Calculated properties

rhombohedral CdZnAl4O8 in R3m was studied in r2SCAN, where its electron effective mass equals 0.34 electron masses.